Simulation summary

[HSE06] CrTi3C2N2 (P4mm), neutral Cr-site vacancy, supercell size: 32 atoms: density of states within about 0.4 eV of the Fermi energy = 0.090 states/eV per atom, DOS spin polarization near EF = -27.66 %, net spin magnetisation per cell = 2.636 μ_B, maximum atom-resolved spin moment = 2.432 μ_B
[WC] Nb5S2 (P-1), neutral C at an interstitial site, supercell size: 28 atoms: density of states within about 0.4 eV of the Fermi energy = 0.710 states/eV per atom
[MACE-MPA-0 (machine-learned potential)] Sr2AlBiO6(100) surface (I4/m), film thickness 5.6 Å: surface energy = 0.69 J/m^2
[HSE06] CuIn2Sb2 (P21/c), (001) surface, 11.2 Å film: density of states within about 0.2 eV of the Fermi energy = 0.289 states/eV per atom
[PBEsol] Mg2GeSiAs4 (I-4): ρ = 3.882 g cm⁻³, mean nearest-neighbor separation = 2.434 Å, lattice constant a = 5.954 Å, c-axis length = 10.84 Å, average distance d_avg from Mg to the 4 nearest atoms = 2.616 Å
[r2SCAN] InSiTe3, neutral Te vacancy in a sheet, 30-atom cell (remark: doubtful: the result may have an error that comes from the set-up or the analysis): avg. 1NN radial relaxation around the defect (+ outward, − inward) = -0.400 Å
[r2SCAN] Cd4HgSe5(100) surface (I-4m2), film thickness 4.3 Å: IP = 5.85 eV
[MS0] InGaAl3Sb5 (P1), Tl dopant on an Al site (site 3 of 3), site fraction 1/9 (remark: doubtful: it includes the strain energy of another functional's geometry): energy of substitution = 0.76 eV